First-principles data

r2SCAN predicts that SnGeO4 [Pmn21] has a calculated energy gap of 1.32 eV. PBE0@PBE predicts that a (11-20) film of KO3Br (t ≈ 12 Å, outermost O atoms replaced with Se) has a calculated energy gap of 4.18 eV.